Computed values

Calculations on Cu₂CdZnO₄ (P4/mmm) with WC yield an average DOS within approximately ±0.2 eV of the Fermi level of 0.489 states/eV per atom.
With PBEsol, we obtain for InAuAl2P4 (Pmm2) a volumetric mass density of 4.704 g/cm³, a ⟨dNN⟩ of 2.386 Å, an a-axis lattice constant of 3.884 Å, a b lattice parameter of 7.667 Å, a unit cell dimension c of 5.805 Å and a mean distance between the gold site and the 4 closest atoms of 2.406 Å.